{"compound": "cubic MgO", "space_group": "Fm-3m", "system": "N–Al defect pair (N_O–Al_Mg), in its lowest form at each charge", "method": "HSE06", "remark": "the supercell may bias an open shell's anisotropy; not checked against measurements", "(dE_f/dε_∥)_min over orientations, (001) biaxial strain, tension positive, q = +1, EF = E_VBM [meV/%]": 4, "(dE_f/dε_∥)_max over orientations, (001) biaxial strain, tension positive, q = +1, EF = E_VBM [meV/%]": 13, "rate of change of the formation energy with uniaxial-stress tensile strain along [110], q = +1, Fermi energy at the valence band edge, lowest value over orientations [meV/%]": -30, "max. dE_f/dε over orientations (uniaxial stress ∥ [110], tensile ε > 0, q = +1, EF = E_VBM) [meV/%]": 34}
{"compound": "beta-Ga2O3", "system": "Zn–Fe defect pair (Zn_Ga–Fe_Ga), in its lowest form at each charge", "method": "r2SCAN", "remark": "the supercell may bias an open shell's anisotropy; not checked against measurements", "rate of change of formation energy with (001) in-plane biaxial tensile strain at charge 0 [meV/%]": -12, "strain coefficient of the formation energy for uniaxial stress along [100], tension positive, charge state q = 0 [meV/%]": -5}
{"compound": "monoclinic HfO2", "space_group": "P21/c", "system": "Sr on Hf's site next to a vacancy of O, in its lowest form at each charge", "method": "r2SCAN", "remark": "the supercell may bias an open shell's anisotropy; not checked against measurements", "slope of defect formation energy vs. (001) biaxial tensile strain, charge state -1, Fermi level at VBM [meV/%]": -188, "formation energy strain slope, uniaxial tension ∥ [100], q = -1, EF − E_VBM = 0 [meV/%]": -76}
{"compound": "α-quartz SiO2", "system": "Ga–C defect pair (Ga_Si–C_O), in its lowest form at each charge", "method": "DD-r2SCAN", "remark": "the supercell may bias an open shell's anisotropy; not checked against measurements", "slope of defect formation energy vs. (001) biaxial tensile strain, charge state -1, Fermi level at VBM [meV/%]": -99, "rate of change of the formation energy with uniaxial-stress tensile strain along [100], q = -1, Fermi energy at the valence band edge, lowest value over orientations [meV/%]": -86, "max. dE_f/dε over orientations (uniaxial stress ∥ [100], tensile ε > 0, q = -1, EF = E_VBM) [meV/%]": -4}
{"compound": "hafnon (HfSiO4)", "system": "Si–B defect pair (Si_Hf–B_Si), in its lowest form at each charge", "method": "HSE06", "remark": "the supercell may bias an open shell's anisotropy; not checked against measurements", "slope of defect formation energy vs. (001) biaxial tensile strain, charge state -2, Fermi level at VBM [meV/%]": 55, "rate of change of the formation energy with uniaxial-stress tensile strain along [100], q = -2, Fermi energy at the valence band edge, lowest value over orientations [meV/%]": -19, "max. dE_f/dε over orientations (uniaxial stress ∥ [100], tensile ε > 0, q = -2, EF = E_VBM) [meV/%]": 71}
{"compound": "sapphire (Al2O3)", "system": "N–Mg defect pair (N_O–Mg_Al), in its lowest form at each charge", "method": "r2SCAN", "remark": "the supercell may bias an open shell's anisotropy; not checked against measurements", "slope of defect formation energy vs. (001) biaxial tensile strain, charge state -1, Fermi level at VBM [meV/%]": -272, "rate of change of the formation energy with uniaxial-stress tensile strain along [100], q = -1, Fermi energy at the valence band edge, lowest value over orientations [meV/%]": -106, "max. dE_f/dε over orientations (uniaxial stress ∥ [100], tensile ε > 0, q = -1, EF = E_VBM) [meV/%]": -86}